DFT results

According to DFT-HSE06, KTe in No. 55 (-2.4% biaxial strain in the (001) plane) has a computed band gap of 1.59 eV.